First-principles data

| formula | symmetry | case | method | result |
|---|---|---|---|---|
| RhO2 | Fm-3m, #225 | - | PBE | density of states N(E) averaged over approximately EF ± 0.2 eV 0.463 states/eV per atom; average electron speed at the Fermi level 4.557 10⁵ m/s |
| WTi2SnS8 | C2/m, #12 | uniaxial strain ∥ [001]: -2% | MS2 | density of states N(E) averaged over approximately EF ± 0.4 eV 0.364 states/eV per atom |
| Sn2GePb | P3m1 | - | rev-vdW-DF2 | density of states N(E) averaged over approximately EF ± 0.2 eV 0.214 states/eV per atom; average electron speed at the Fermi level 3.930 10⁵ m/s |
| Ag2CuSn | Pmm2, #25 | - | TPSS | calculated energy gap 0.0 eV |